Simulation summary

| Compound | Symmetry | Theory | Result |
|---|---|---|---|
| NaCuGa$_2$O$_4$ | P$\bar{6}$m2, #187 | HSE06 hybrid DFT | enthalpy of formation -1.5 eV per atom |
| Au2AgZn | P4/mmm | AM05 | calculated energy gap 0.0 eV |